Computed values

According to r²SCAN with semicore states, an O atom (bonded to 3 In at 2.09 to 2.10 Å) in amorphous multicomponent oxide with In, Ga and Zn cations in a mole ratio of 10:1:1 (pristine, quenched model 2) (remark: such values missed their lab check; a learned potential made the glass) has a ¹⁷O quadrupolar coupling constant C_Q of 4.05 MHz.
At the r2SCAN level, CaCu2Si2 in I4/mmm shows a lattice constant a of 4.035 angstrom and a c-axis lattice parameter of 9.851 angstrom. Experimentally, CaCu2Si2 (I4/mmm) has a = 4.04, c = 10 Å (ThCr2Si2 type).